Computed values

2H-WS2 (P63/mmc) by r2SCAN+rVV10 => net magnetization 0.0 μB/atom